Task: estimate the r²SCAN+rVV10 result for the La₃RhC₄(001) surface (No. 12).
Answer: surface formation energy 1.23 J m⁻²

Q: What does r²SCAN+rVV10 give for K₄MgBr₆ (No. 167)?
A: The ΔHf is -1.92 eV atom⁻¹.

Task: estimate the r2SCAN meta-GGA result for KBaMnUO6 (P4/nmm).
Answer: maximum atomic magnetic moment μ_max 3.22 Bohr magnetons, magnetisation μ0M 0.00 T and energy gain of the FM state over the most stable alternative spin configuration -9 meV per magnetic atom

Task: estimate the r²SCAN+rVV10 result for CuHg2Be2InTe6 (C2).
Answer: magnetization M 0.00 Bohr magnetons per atom

Task: estimate the r2SCAN meta-GGA result for LiNdW2O8 (I-4) (remark: 4f moments left out).
Answer: magnetization M 0.00 Bohr magnetons per atom

Task: estimate the r²SCAN+rVV10 result for Ca₅LaNi₉ (No. 157).
Answer: mean atomic volume 22.1 A^3/atom

Task: estimate the r2SCAN meta-GGA result for the PbGe₇O₁₆(100) surface (No. 1).
Answer: surface formation energy 0.75 J m⁻²

Q: What does r2SCAN meta-GGA give for the Ta₆WFe₆(20-25) surface (No. 166)?
A: The electron work function is 4.29 eV.